Computed values

According to HSE06, Zr2As [P-62m] has a calculated E_gap of 0.00 eV.